crystal	symmetry	theory	result
Li2SrCdN2	R-3m	HSE	computed minimum direct band gap 1.81 eV
Ba$_{2}$CdB$_{2}$O$_{6}$	C2/m, #12	r²SCAN	mass density 5.62 g/cm^3; decomposition energy ΔE$_{d}$ (compound minus competing phases) 8 meV per atom; E$_{coh}$ 5.83 eV/atom